Calculated properties

With HSE06-D3(BJ)//r²SCAN+rVV10, we obtain for the reaction O-InMe2* + O3 → O-InMe(CH2-OOOH)* (oxidant's insertion; following O-H* + InMe3 → O-InMe2* + CH4; the grafted In is bonded to one O and one OH of the surface) on α-cristobalite SiO₂(101) with 4.9 single Si-OH groups per nm² (periodic surface cell, 1.63 nm²) (remark: not checked against measurements; one determinant describes ozone poorly) an ETS − E(separated reactants) of 0.57 eV and a barrier for the reverse reaction of 2.56 eV. Calculations on the reaction Al-O + H2O → Al-OH + H-O of one molecule with one Al-O bond in a-Al₂O₃ (for one representative 1.78 Å Al–O bond, attacked Al coordinated by 5 O, leaving O by 3 Al, at 129° and 136° to the breaking bond) with r²SCAN+rVV10 (remark: barely checked against measurements; a learned potential made the glass; other bonds change too; probably about 0.2 eV too low, to judge by coupled cluster on molecules; the search is unsure in glasses with a metal; the attacked bond doesn't fully break; a higher saddle may lie on the way) yield a barrier height ΔE‡ relative to the infinitely separated molecule and glass of 1.57 eV. With r²SCAN+rVV10, we obtain for the reaction Hf(NMe2)4 → HfC8H24N4(H)* (in which the surface's O-H bond parts, with what it took from the surface in brackets; Hf(NMe2)4 = tetrakis(dimethylamido)hafnium) at a full inhibitor layer of benzenethiol (bound by PhSH + OH* → C6H5S* + H2O; 4.2 per nm²) on non-crystalline HfO₂ with 6.7 surface OH groups per square nanometer (simulation cell cross-section 1.19 nm²) (remark: not checked against measurements; an unconfirmed saddle; one patch of a glass that a learned potential made; other bonds change too) an energy of the transition state with respect to the separated reactants of 1.59 eV, an Ea from the adsorbed state of 2.34 eV and a ΔETS, inhibited minus uninhibited surface, each at its best site of 4.04 eV. With r²SCAN+rVV10, we obtain for the reaction TaCl5 → TaCl4* + Cl* at a full inhibitor layer of butanethiol (bound by BuSH → C4H9* + S* + ½ H2; 2.7 per nm²), less one molecule per cell, on bare (110) face of tungsten (simulation cell cross-section 1.48 nm²) (remark: not checked against measurements; an unconfirmed saddle; the inhibitors move aside, over an unknown barrier) an energy of the transition state with respect to the separated reactants of -3.09 eV and an Ea from the adsorbed state of 0.32 eV.